Sr2ReC2 (Pnma); PBEsol; shear modulus: 31 GPa; Young's modulus: 78 GPa
Pt2HfO6 (P-31m), temperature: 300; Boltzmann equation in PET-MAD, on a structure that the potential relaxed and DFT didn't; fractional contribution of the wave-like channel to κph at T = 300 K from the BTE using a machine-learning potential (MLP): 1.00 %; fraction of the scattering of heat-carrying phonons arising from four-phonon (4ph) processes at 300 K in a Boltzmann transport calculation with a machine learning interatomic potential (MLIP): 3.0 %; κ-weighted median phonon MFP (MLIP, BTE, 300 K): 104.1 nm; lattice thermal conductivity κa at 300 K (Boltzmann transport, ML potential): 32.38 W m-1 K-1; κL along b at 300 K (BTE, MLIP): 32.38 W m-1 K-1; lattice contribution to the c-axis thermal conductivity at 300 K from Boltzmann transport theory with a machine learning potential (MLP): 21.22 W m-1 K-1